According to MACE-MPA-0 (machine-learned potential), Ca$_2$IrH$_5$ in #107 has an arithmetic mean of the Voigt and Reuss shear moduli of 37.89 GPa, a Young's modulus E in the Hill approximation of 92.68 GPa, a stiffness matrix element C11 of 96.31 GPa, a stiffness matrix element C12 of 31.01 GPa, a stiffness matrix element C13 of 33.05 GPa and a stiffness matrix element C33 of 117.1 GPa.

According to PET-MAD-S 1.6 (machine-learned potential), Ba$_2$P in #139 has an arithmetic mean of the Voigt and Reuss shear moduli of 19.44 GPa, a Young's modulus E in the Hill approximation of 48.66 GPa, a stiffness matrix element C11 of 59.65 GPa, a stiffness matrix element C12 of 9.60 GPa, a stiffness matrix element C13 of 20.02 GPa and a stiffness matrix element C33 of 82.39 GPa.

At the PET-MAD-S 1.6 (machine-learned potential) level, InAl$_2$AsBi$_2$ in #156 shows an arithmetic mean of the Voigt and Reuss shear moduli of 24.09 GPa, a Young's modulus E in the Hill approximation of 61.74 GPa, a stiffness matrix element C11 of 79.06 GPa, a stiffness matrix element C12 of 30.00 GPa, a stiffness matrix element C13 of 28.23 GPa and a stiffness matrix element C33 of 93.38 GPa.

At the PET-MAD-S 1.6 (machine-learned potential) level, K3Ag3Sb2 in R-3m shows an arithmetic mean of the Voigt and Reuss shear moduli of 9.31 GPa, a Young's modulus E in the Hill approximation of 24.11 GPa, a stiffness matrix element C11 of 32.54 GPa, a stiffness matrix element C12 of 10.96 GPa, a stiffness matrix element C13 of 12.72 GPa and a stiffness matrix element C33 of 39.54 GPa.

According to DFT (r2SCAN), Fr$_2$Na$_3$I$_2$Cl$_3$ in #8 has an arithmetic mean of the Voigt and Reuss shear moduli of 6.03 GPa, a Young's modulus E in the Hill approximation of 15.86 GPa, a highest Γ-point phonon frequency of the simulation cell of 215.2 cm⁻¹, a formation energy referenced to the C2/m phases of Fr$_2$Na$_3$I$_5$ and Fr$_2$Na$_3$Cl$_5$ of 12.92 meV atom⁻¹, an isotropic Poisson ratio (VRH) of 0.314 and a longitudinal wave velocity of the polycrystalline aggregate of 2.381 km/s.

At the HSE06+D3(BJ) level, HfH$_2$SeS in #12 shows an arithmetic mean of the Voigt and Reuss shear moduli of 15.61 GPa, a Young's modulus E in the Hill approximation of 37.39 GPa, a formation energy referenced to the C2/m phases of HfH$_2$Se$_2$ and HfH$_2$S$_2$ of 0.300 meV atom⁻¹, an isotropic Poisson ratio (VRH) of 0.198, a longitudinal wave velocity of the polycrystalline aggregate of 2.842 km/s and a speed of sound (shear waves, polycrystal) of 1.744 km/s.

At the PET-MAD-S 1.6 (machine-learned potential) level, Hf$_2$TaV$_3$C$_4$ in #5 shows an arithmetic mean of the Voigt and Reuss shear moduli of 120.7 GPa, a Young's modulus E in the Hill approximation of 299.6 GPa, a highest Γ-point phonon frequency of the simulation cell of 724.5 cm⁻¹, a formation energy referenced to the Immm phases of HfV$_2$C$_2$ and HfTa$_2$C$_2$ of 18.45 meV atom⁻¹, an isotropic Poisson ratio (VRH) of 0.241 and a longitudinal wave velocity of the polycrystalline aggregate of 5.991 km/s.

According to SevenNet-l3i5 (machine-learned potential), Mo$_2$Ru$_3$Al in #65 has an arithmetic mean of the Voigt and Reuss shear moduli of 41.43 GPa, a Young's modulus E in the Hill approximation of 117.4 GPa, an isotropic Poisson ratio (VRH) of 0.417, a longitudinal wave velocity of the polycrystalline aggregate of 5.435 km/s, a speed of sound (shear waves, polycrystal) of 2.055 km/s and an elastic Debye temperature θ$_D$ of 283.2 K.

According to PET-OMAD-S (machine-learned potential), Ru$_3$Al$_5$ in #107 has an arithmetic mean of the Voigt and Reuss shear moduli of 76.50 GPa, a Young's modulus E in the Hill approximation of 196.5 GPa, an isotropic Poisson ratio (VRH) of 0.284, a longitudinal wave velocity of the polycrystalline aggregate of 6.249 km/s, a speed of sound (shear waves, polycrystal) of 3.430 km/s and an elastic Debye temperature θ$_D$ of 472.5 K.

According to MACE-MPA-0 (machine-learned potential), CdSiPBi in #24 (remark: doubtful: it relaxed to a cell whose proportions differ from the given one's by over 8%) has an arithmetic mean of the Voigt and Reuss shear moduli of 10.64 GPa, a Young's modulus E in the Hill approximation of 29.66 GPa, an isotropic Poisson ratio (VRH) of 0.394, a longitudinal wave velocity of the polycrystalline aggregate of 3.240 km/s, a speed of sound (shear waves, polycrystal) of 1.355 km/s and an elastic Debye temperature θ$_D$ of 151.6 K.

According to MACE-MPA-0 (machine-learned potential), HfRhCuAl in F-43m has an arithmetic mean of the Voigt and Reuss shear moduli of 32.58 GPa, a Young's modulus E in the Hill approximation of 91.29 GPa, a stiffness matrix element C11 of 169.4 GPa, a stiffness matrix element C12 of 145.8 GPa, a stiffness matrix element C44 of 62.41 GPa and an isotropic Poisson ratio (VRH) of 0.401.

According to DFT-PBEsol, Ta$_5$VN$_6$ in #174 has an arithmetic mean of the Voigt and Reuss shear moduli of 189.7 GPa, a Young's modulus E in the Hill approximation of 474.6 GPa, a stiffness matrix element C11 of 544.7 GPa, a stiffness matrix element C12 of 225.7 GPa, a stiffness matrix element C13 of 157.1 GPa and a stiffness matrix element C33 of 695.5 GPa.

According to PET-MAD-S 1.6 (machine-learned potential), Ga$_3$AlBP$_5$ in #160 has an arithmetic mean of the Voigt and Reuss shear moduli of 57.92 GPa, a Young's modulus E in the Hill approximation of 143.2 GPa, a stiffness matrix element C11 of 168.4 GPa, a stiffness matrix element C12 of 51.97 GPa, a stiffness matrix element C13 of 41.81 GPa and a stiffness matrix element C33 of 208.0 GPa.

At the DFT (r2SCAN) level, NaLaHf$_2$O$_6$ in #146 shows an arithmetic mean of the Voigt and Reuss shear moduli of 67.45 GPa, a Young's modulus E in the Hill approximation of 176.4 GPa, a stiffness matrix element C11 of 291.0 GPa, a stiffness matrix element C12 of 120.2 GPa and a stiffness matrix element C13 of 95.20 GPa.

At the PET-OMat-S (machine-learned potential) level, ordered MgHf$_{0.5}$Zr$_{0.5}$N$_2$ in #10 shows an arithmetic mean of the Voigt and Reuss shear moduli of 123.3 GPa, a Young's modulus E in the Hill approximation of 299.3 GPa, an isotropic Poisson ratio (VRH) of 0.214, a longitudinal wave velocity of the polycrystalline aggregate of 7.077 km/s, a speed of sound (shear waves, polycrystal) of 4.268 km/s and an elastic Debye temperature θ$_D$ of 622.8 K.

According to DFT-PBEsol, CaPN in P21/m has an arithmetic mean of the Voigt and Reuss shear moduli of 43.51 GPa, a Young's modulus E in the Hill approximation of 109.8 GPa, an isotropic Poisson ratio (VRH) of 0.262, a longitudinal wave velocity of the polycrystalline aggregate of 6.825 km/s, a speed of sound (shear waves, polycrystal) of 3.877 km/s and an elastic Debye temperature θ$_D$ of 506.5 K.